{"compound": "MgB2O4", "space_group": "C2/c, no. 15", "method": "r²SCAN+rVV10", "magnetic moment [μB/atom]": 0.00}
{"compound": "CdGaAsS", "space_group": "R3m", "method": "DD-RSH-CAM with spin-orbit coupling", "calculated band gap [eV]": 1.53}
{"compound": "Nb5Ga3", "space_group": "I4/mcm", "system": "(301) surface", "method": "PBEsol", "work function [eV]": 4.17}
{"compound": "In2Te2Se", "space_group": "Cc", "method": "r2SCAN", "shear modulus [GPa]": 12, "Young's modulus [GPa]": 29}